Within PBEsol ΔSCF on r2SCAN geometries, an N atom (bonded to 1 N at 1.35 Å and 3 Ti at 1.94 to 2.20 Å; bonded to the added N; in the electrode's outer plane) at interstitial N (1.0 Å outside the electrode's outer plane) in a stack of a-Al$_{2}$O$_{3}$ between two TiN(001) contacts (5.2 extra O/nm²) (remark: atoms' shifts narrowly missed their lab check; one small model of the interface; the stack has a lower, rebuilt form; includes a wider rearrangement of the stack; atoms move off their sites) is found to have a core-level N 1s binding energy (from the Fermi level, calibrated to one measured line) of 398.15 eV, a core-level N 1s binding-energy shift (relative to the mean line inside the electrode without the defect) of 0.65 eV, an initial-state part of the N 1s shift (relative to the mean line inside the electrode without the defect) of 0.57 eV and a final-state (screening) part of the N 1s shift (relative to the mean line inside the electrode without the defect) of 0.08 eV.
Mn_Ru at the (0001) I1 stacking fault in elemental ruthenium (P6$_{3}$/mmc) was studied in DFT (r2SCAN) (remark: this method missed its lab check), where its change in the fault energy per 1% of sites (estimated for a dilute random solution) equals -9.5 mJ/m².
The reaction MoCl5 → MoCl4* + Cl* at a full inhibitor layer of acetic acid (bound by AcOH → C2H3O* + O* + ½ H2; 3.9 per nm²), less one molecule per cell, on bare Mo(110) slab (1.54 nm² supercell, gas pressure 10 Pa) was studied in transition-state theory on r2SCAN+rVV10 (remark: not checked against measurements; an upper limit; the inhibitors move aside, over an unknown barrier; with estimated vibrations), where its log10 of the reaction probability per collision (400 °C) equals 0.0.
An O atom (bonded to 1 In, 1 Ga and 1 Zn; to 2 In, 1 Ga and 1 Zn without the defect; 2.91 Å from the defect) at interstitial H (charge -1; as H on metal; nearest metals Ga at 1.6 Å, Ga at 2.5 Å, In at 2.7 Å, Ga at 3.2 Å and Ga at 3.8 Å) in low-density amorphous InGaZnO$_{4}$ (5.24 g/cm³) was studied in DFT (r2SCAN) (remark: such values missed their lab check; a learned potential made the glass; usually not the lowest form at this charge), where its quadrupole coupling C_Q of ¹⁷O equals -3.21 MHz and its field-gradient asymmetry η equals 0.58.